Sc7Cl10 in C2/m by DFT-r2SCAN => 3d orbital population per Sc atom (occupied states) 1.7, VBM-referenced center of mass of the occupied Sc 3d partial DOS -2.11 eV, 3p orbital population per Cl atom (occupied states) 5.4, VBM-referenced center of mass of the occupied Cl 3p partial DOS -5.71 eV
InAg6Ba12 in Im-3, cubic by DFT-r2SCAN => 5p orbital population per Ba atom (occupied states) 6.0, occupied Ba 5p band center relative to the Fermi level -14.52 eV, 4d orbital population per Ag atom (occupied states) 9.9, occupied Ag 4d band center relative to the Fermi level -5.00 eV, 5s orbital population per In atom (occupied states) 1.7, occupied In 5s band center relative to the Fermi level -4.64 eV
AmMn2Eu3O8 in Amm2, orthorhombic by r2SCAN+U => 5d orbital population per Eu atom (occupied states) 1.0, occupied Eu 5d band center relative to the Fermi level -4.16 eV, 4f orbital population per Eu atom (occupied states) 6.6, occupied Eu 4f band center relative to the Fermi level -0.51 eV, 3d orbital population per Mn atom (occupied states) 5.0, occupied Mn 3d band center relative to the Fermi level -4.39 eV
C6H16Cu2F4N2O6P2 in P21/c, monoclinic by r2SCAN+rVV10 => 2p orbital population per F atom (occupied states) 5.6, VBM-referenced center of mass of the occupied F 2p partial DOS -4.42 eV
Y5Ge6 in Cmmm by DFT-r2SCAN => 4d orbital population per Y atom (occupied states) 2.2, occupied Y 4d band center relative to the Fermi level -2.27 eV, 4s orbital population per Ge atom (occupied states) 1.3, occupied Ge 4s band center relative to the Fermi level -9.01 eV, 4p orbital population per Ge atom (occupied states) 2.9, occupied Ge 4p band center relative to the Fermi level -3.12 eV
Ga2Pd8P in P4/mmm, tetragonal by DFT-r2SCAN => 3p orbital population per P atom (occupied states) 3.5, occupied P 3p band center relative to the Fermi level -5.22 eV
RuO4 in C2/c, monoclinic by r2SCAN+rVV10 => 4d orbital population per Ru atom (occupied states) 5.0, VBM-referenced center of mass of the occupied Ru 4d partial DOS -4.93 eV, 2p orbital population per O atom (occupied states) 4.5, VBM-referenced center of mass of the occupied O 2p partial DOS -1.75 eV
Sn4Ir3MgSr2 in P-4m2, tetragonal by DFT-r2SCAN => 5d orbital population per Ir atom (occupied states) 8.3, occupied Ir 5d band center relative to the Fermi level -2.35 eV, 5s orbital population per Sn atom (occupied states) 1.5, occupied Sn 5s band center relative to the Fermi level -7.82 eV, 5p orbital population per Sn atom (occupied states) 3.1, occupied Sn 5p band center relative to the Fermi level -3.04 eV